DFT results

Task: estimate the r2SCAN result for VMoO5F (space group P21).
Answer: bulk modulus B0 35 GPa

Task: estimate the PBEsol result for Zn₂NiMgGe (space group P4/nmm, no. 129).
Answer: bulk modulus B0 85 GPa

Q: What does r2SCAN+rVV10 give for Bi₃Sr₄I (space group Im-3m, no. 229)?
A: The bulk modulus B0 is 35 GPa.

Task: estimate the r2SCAN result for Hg2In3 (space group R-3m).
Answer: bulk modulus B0 37 GPa